DFT results

When lanthanum lutetium oxide (Imma) is calculated with DFT (PBEsol), the mass per unit volume is 8.265 g/cc, the average distance from each atom to its closest neighbor is 2.217 angstrom, the cell length a is 5.889 angstrom, the length of lattice vector b is 8.431 angstrom, the lattice parameter c is 5.857 angstrom and the average distance d_avg from Lu to the 6 nearest atoms is 2.198 angstrom.

When In5GaPSb4As (Cm) is calculated with DFT (PBE), the mass per unit volume is 5.287 g/cc, the average distance from each atom to its closest neighbor is 2.688 angstrom, the cell length a is 14.87 angstrom, the length of lattice vector b is 4.513 angstrom, the lattice parameter c is 12.79 angstrom and the β (conventional cell) is 115.1 degrees.

When CdInGaSe4 (I-4) is calculated with DFT (PBE), the mass per unit volume is 5.124 g/cc, the average distance from each atom to its closest neighbor is 2.516 angstrom, the cell length a is 5.859 angstrom, the lattice parameter c is 11.57 angstrom, the average distance d_avg from In to the 4 nearest atoms is 2.641 angstrom and the average distance d_avg from Ga to the 4 nearest atoms is 2.456 angstrom.

When ordered CaTe0.75Se0.25 (Pm-3m) is calculated with DFT (PBEsol), the mass per unit volume is 4.320 g/cc, the average distance from each atom to its closest neighbor is 3.103 angstrom, the cell length a is 6.207 angstrom, the average distance d_avg from Te to the 6 nearest atoms is 3.103 angstrom and the average distance d_avg from Se to the 6 nearest atoms is 3.103 angstrom.

We ran DFT (PBE) on YLuAl2O6 (R32) and found that its mass per unit volume is 6.734 g/cc, its average distance from each atom to its closest neighbor is 1.964 angstrom, its cell length a is 5.280 angstrom, its lattice parameter c is 12.68 angstrom, its average distance d_avg from Y to the 3 nearest atoms is 2.228 angstrom and its average distance d_avg from Lu to the 3 nearest atoms is 2.183 angstrom.

When ordered Al0.5Ga0.5P0.25Sb0.75 (Amm2) is calculated with DFT (PBEsol), the mass per unit volume is 4.600 g/cc, the average distance from each atom to its closest neighbor is 2.522 angstrom, the cell length a is 4.222 angstrom, the length of lattice vector b is 8.449 angstrom, the lattice parameter c is 11.94 angstrom and the average distance d_avg from Ga to the 4 nearest atoms is 2.582 angstrom.

When InScAl2O6 (R3) is calculated with DFT (PBEsol), the mass per unit volume is 5.148 g/cc, the average distance from each atom to its closest neighbor is 1.925 angstrom, the cell length a is 5.110 angstrom, the lattice parameter c is 13.25 angstrom, the average distance d_avg from Sc to the 6 nearest atoms is 2.129 angstrom and the average distance d_avg from Al to the 6 nearest atoms is 1.931 angstrom.

When chalcopyrite cadmium silicon arsenide is calculated with DFT (PBEsol), the mass per unit volume is 5.095 g/cc, the average distance from each atom to its closest neighbor is 2.431 angstrom, the cell length a is 5.876 angstrom, the lattice parameter c is 10.96 angstrom and the average distance d_avg from Cd to the 4 nearest atoms is 2.624 angstrom. As measured, it has a density of 5.117 g/cm³ (chalcopyrite, X-ray) and a = 5.884, c = 10.882 Å (chalcopyrite, 298 K).